Calculated properties

Sr6SnPbO2 (Fm-3m, No. 225) by HSEsol (remark: doubtful: it includes the strain energy of another functional's geometry) -> energy of mixing from Sr3PbO and Sr3SnO in the Pm-3m structure 0.097 meV/atom